First-principles data

tetragonal Fe1 Ru5 Si4 (P4/mmm)
functional: r2SCAN+rVV10
remark: not the ground state
spin polarization around the Fermi energy: -5.36 %
max. atomic spin moment m_s: 3.343 μB

rhombohedral Co2 Ru1 Si2 (R3m), at the lattice parameters of Co2NiSi2
functional: PBEsol
spin polarization around the Fermi energy: -20.18 %
max. atomic spin moment m_s: 0.515 μB

rhombohedral Hf2 S6 V1 (R-3)
functional: LDA
spin polarization around the Fermi energy: 95.75 %
max. atomic spin moment m_s: 0.950 μB

rhombohedral Co3 Ni3 Ru1 (R3m), biaxial ε_∥ = +2.25%, (0001) plane
functional: mTASK
spin polarization around the Fermi energy: -60.48 %
max. atomic spin moment m_s: 2.156 μB